Calculated properties

r2SCAN+rVV10 predicts that Cu(OH)Br [P-1, no. 2] has a V/N of 14.3 Å3/atom.
r2SCAN predicts that RuNb2O6 [R3, no. 146] has a V/N of 11.7 Å3/atom.